- C [Fd-3m], interstitial O, neutral: HSE06 (partly with r2SCAN force constants) + T-matrix (remark: not checked against measurements; from a small supercell, whose images affect the defect strongly) resonant phonon-scattering frequency 3.9 THz
- elementary step CpH* → (Cp)* + H* over Rh(211): r2SCAN+rVV10//rev-vdW-DF2 (remark: not checked against measurements; the slab's lower magnetic state isn't used) reaction energy (each species adsorbed separately) -0.38 eV